Compound  Symmetry  Case  Functional  Remark  Result  experimental value
rock-salt SnTe  Fm$\bar{3}$m  copper on the tin site, 1/16 substitution  GGA-PBEsol  doubtful  energy of substitution 0.90 eV  -
rock-salt BaO  Fm-3m  (001) surface, 11.0 Å film  WC  -  valence band maximum below the vacuum level 2.44 eV  BaO (Fm-3m): ionisation energy 5 eV (photoemission threshold)
MoNbZr$_2$N$_4$  Pmm2  neutral molybdenum vacancy defect, supercell of 32 atoms  DFT-LDA  -  electronic density of states near the Fermi level (within about 0.4 eV) 0.392 states/eV per atom  -
InLiO$_2$  R$\bar{3}$m  (11$\bar{2}$0) surface, 9.5 Å thin film  PBE0@PBE  -  valence band maximum below the vacuum level 7.11 eV  -
TiSi  Cmmm  (010) surface, 8.4 Å thin film  GGA-PBE  -  work function φ 3.60 eV  -
TaHf$_2$S$_5$Se  Cm  sheet, N = 2 layers  GGA-PBE  doubtful  work function φ 5.11 eV  -
TiO2  P6222  (10-11) surface, 7.8 Å film  GGA-PBEsol  -  valence band maximum below the vacuum level 7.91 eV  TiO2 (phase not stated): ionisation energy 7.3 eV
AuAg9InBi  Amm2  -  r²SCAN  -  E$_f$ 0.01 eV/atom  -
Ti3Ni3GeSi2  P-6  -  GGA-PBEsol  -  E$_f$ -0.82 eV/atom  -
IrWO5  Amm2  (010) surface, 7.8 Å film  GGA-PBE  -  work function φ 5.62 eV  -
ordered GeS$_{0.5}$Se$_{0.5}$  P2$_1$/m  sheet, N = 4 layers  rev-vdW-DF2  -  average nearest-neighbour interatomic distance 2.489 angstrom; z$_{max}$ − z$_{min}$ of the atomic positions 18.54 angstrom; mean spacing of neighbouring layers 5.326 angstrom  -
ordered CsBr$_{0.5}$I$_{0.5}$  P4/mmm  -  PBE+SOC  -  electron band mass 0.30 m_0  -
WSiC$_2$  P3m1  indium on the tungsten site (site 2 of 2), 12.5% In-doped  WC  -  electronic density of states near the Fermi level (within about 0.4 eV) 0.361 states/eV per atom  -
cubic BAs  -  (110) surface, 20.4 Å thin film  GGA-PBEsol  -  E$_{vac}$ − E$_{CBM}$ 4.86 eV  -
ordered Hf$_{0.75}$Zr$_{0.25}$SiSe  I4mm  -  GGA-PBEsol  -  enthalpy of mixing ΔH$_{mix}$ from the P4/nmm end members ZrSiSe and HfSiSe 0.152 meV atom⁻¹  -
CdI2-type FeI$_2$  -  neutral native iron interstitial, supercell of 24 atoms  rev-vdW-DF2  -  electronic density of states near the Fermi level (within about 0.4 eV) 0.968 states/eV per atom; near-E$_F$ spin polarization -27.28 %; total spin moment m$_s$ of the cell 5.298 Bohr magnetons; largest local spin magnetic moment μ$_{spin}$ 3.313 Bohr magnetons  -